First-principles data

Ca2Cu3 in P-3m1 was studied in r²SCAN+SOC, where its N(E) within ~0.2 eV of E_F equals 0.513 states/eV per atom.
Re2CoZn in P4mm, no. 99 (in the Mn2CoZn lattice) was studied in PBEsol+SOC, where its N(E) within ~0.2 eV of E_F equals 0.918 states/eV per atom.